DFT-r2SCAN run on Ba2Si in #62, (0 1 0) surface plane, thickness t = 5.3 Å (remark: doubtful: the result may have an error that comes from the set-up or the analysis) finished: E_vac − E_CBM = 2.0 eV
DFT-r2SCAN run on KBr2 in C2/m, (010) surface, 7.4 Å film finished: E_vac − E_CBM = 3.8 eV
r2SCAN+D4 run on In2Po5 in #12, atomically thin sheet, layer number N = 1 finished: E_vac − E_CBM = 3.6 eV
SCAN run on Mg2RuH6 in #225, (1 1 1) surface plane, thickness t = 11.4 Å finished: E_vac − E_CBM = 2.0 eV
DFT-HSE06 run on BeAg2SnTe4 in #121, (1 0 0) surface plane, thickness t = 9.1 Å finished: E_vac − E_CBM = 4.2 eV
DFT-r2SCAN run on RaRhF6 in #166, (11-20) surface plane, thickness t = 7.6 Å finished: E_vac − E_CBM = 6.7 eV
LAK run on Ge2STe in #11, (1 0 0) surface plane, thickness t = 17.3 Å finished: E_vac − E_CBM = 3.4 eV
DFT-r2SCAN run on CrAlSe3 in #36, atomically thin sheet, number of layers: 2 finished: E_vac − E_CBM = 5.1 eV
r2SCAN+D3(BJ) run on WSSe in #6, atomically thin sheet, number of layers: 2 (remark: doubtful) finished: E_vac − E_CBM = 3.9 eV
DFT-HSE06 run on Cu2FeAlO4 in #164, (10-10) surface plane, thickness t = 9.8 Å (remark: doubtful: this k-mesh is coarse for a metal) finished: E_vac − E_CBM = 4.2 eV
DFT-PBEsol run on ZnAs2 in P21/c, (001) surface, 11.7 Å film finished: E_vac − E_CBM = 4.7 eV
DFT-r2SCAN run on CaSn2Te3 in #71, (1 0 0) surface plane, thickness t = 11.2 Å finished: E_vac − E_CBM = 3.7 eV
DFT (LDA) run on ScIn2N3 in #71, (0 1 0) surface plane, thickness t = 9.3 Å finished: E_vac − E_CBM = 3.8 eV
TASK run on GeSbTe in Pnna, sheet, 2 layers finished: E_vac − E_CBM = 3.4 eV
DFT-r2SCAN run on LiO in #62, (0 0 1) surface plane, thickness t = 15.4 Å finished: E_vac − E_CBM = 2.1 eV
DFT (LDA) run on Ge2Si5 in #12, (1 0 0) surface plane, H-terminated 15.7 Å slab finished: E_vac − E_CBM = 3.9 eV